r2SCAN gives Mg2NbIr2 (Cmmm, #65) a nearest-neighbour Mg–Ir distance of 2.72 angstrom and a nearest-neighbour Nb–Ir distance of 2.73 angstrom. r²SCAN+U predicts that TlPu3Br8 (R-3m, #166) has a nearest-neighbour Pu–Br distance of 2.97 angstrom and a nearest-neighbour Tl–Br distance of 3.35 angstrom. r2SCAN gives CaAl3 (Pmmn) a closest Al–Al contact distance of 2.73 angstrom and a nearest-neighbour Ca–Al distance of 3.20 angstrom. r²SCAN+rVV10 gives Rb2NiPt2S4 (Fmmm, #69) a nearest-neighbour Ni–S distance of 2.21 angstrom, a nearest-neighbour Pt–S distance of 2.35 angstrom and a nearest-neighbour Rb–S distance of 3.44 angstrom. r2SCAN predicts that Mn3Ga (P4mm, #99) has a closest Mn–Mn contact distance of 2.67 angstrom and a nearest-neighbour Mn–Ga distance of 2.68 angstrom. r2SCAN gives Rb2TmTe3O12 (R-3m, #166) a nearest-neighbour Te–O distance of 1.86 angstrom, a nearest-neighbour Tm–O distance of 2.19 angstrom and a nearest-neighbour Rb–O distance of 3.17 angstrom. r²SCAN+rVV10 predicts that Rb2KAg3P2 (R-3m, #166) has a nearest-neighbour Ag–P distance of 2.45 angstrom, a nearest-neighbour Rb–P distance of 3.32 angstrom and a nearest-neighbour Rb–K distance of 3.81 angstrom. r²SCAN+rVV10 gives Tl3Cr2UTe6 (C2/m, #12) a nearest-neighbour Cr–Te distance of 2.80 angstrom, a nearest-neighbour U–Te distance of 3.06 angstrom and a nearest-neighbour Tl–Te distance of 3.33 angstrom. r2SCAN predicts that Pd8SnSb2 (C2/m, #12) has a nearest-neighbour Pd–Sb distance of 2.63 angstrom and a nearest-neighbour Pd–Sn distance of 2.73 angstrom. r2SCAN gives Ir2CoSi (Cmcm) a nearest-neighbour Ir–Si distance of 2.39 angstrom and a nearest-neighbour Co–Si distance of 2.58 angstrom. r2SCAN predicts that CsRbCd2F6 (P4/mmm) has a nearest-neighbour Cd–F distance of 2.20 angstrom, a nearest-neighbour Rb–F distance of 3.10 angstrom and a nearest-neighbour Cs–F distance of 3.14 angstrom. r²SCAN+rVV10 gives Ba6PdSb2 (P-62m, #189) a nearest-neighbour Ba–Pd distance of 3.34 angstrom and a nearest-neighbour Ba–Sb distance of 3.51 angstrom. r²SCAN+rVV10 gives K2BaCdBi2 (Pmc2_1, #26) a nearest-neighbour Cd–Bi distance of 3.05 angstrom, a nearest-neighbour K–Bi distance of 3.41 angstrom and a nearest-neighbour Ba–Bi distance of 3.52 angstrom. r2SCAN gives Y3Ni4Sn2Si2 (Immm, #71) a nearest-neighbour Ni–Si distance of 2.29 angstrom, a nearest-neighbour Ni–Sn distance of 2.63 angstrom, a nearest-neighbour Y–Si distance of 2.98 angstrom and a nearest-neighbour Y–Ni distance of 3.00 angstrom. r2SCAN predicts that Zr5Fe2Au (I4/mcm) has a nearest-neighbour Zr–Fe distance of 2.68 angstrom and a nearest-neighbour Zr–Au distance of 2.88 angstrom. r²SCAN+U gives RbGaUCl6 (P-31c, #163) a nearest-neighbour U–Cl distance of 2.64 angstrom, a nearest-neighbour Ga–Cl distance of 2.99 angstrom and a nearest-neighbour Rb–Cl distance of 3.32 angstrom.